Simulation summary

Calculations on AuPt₂Mg₃Sc₃ (space group P6̄2m) with r²SCAN yield an abs(C_Q) for Mg of 2.22 MHz and a frequency of the uppermost Mg NQR line of 0.654 MHz.